{"formula": "Hf2Ni2AlAs", "sg": "I-42d", "case": "uniaxial strain ε = +2% along [001]", "xc": "HSE06", "computed smallest direct gap [eV]": 0.705, "energy relative to the unstrained cell [meV/atom]": 4.059, "uniaxial stress, positive in tension [GPa]": 3.843}
{"formula": "ScCsTe2O8", "sg": "P-3m1", "xc": "SCAN", "computed smallest direct gap [eV]": 3.495}